Q: What does r2SCAN+rVV10 give for non-polar orthorhombic (Pbcn) HfO2 with Al on 9.38% of the cation sites and P on 9.38% of the cation sites (stress-free, one quasi-random Hf26Al3P3O64 cell) (remark: not checked against measurements)?
A: The energy relative to the monoclinic phase is 107.0 meV per formula unit.

Q: What does r²SCAN give for antipolar orthorhombic (Pbca) ZrO2 with La on 6.25% of the cation sites and V on 6.25% of the cation sites (stress-free, one quasi-random Zr28La2V2O64 cell) (remark: not checked against measurements)?
A: The energy relative to the monoclinic phase is 49.5 meV per formula unit.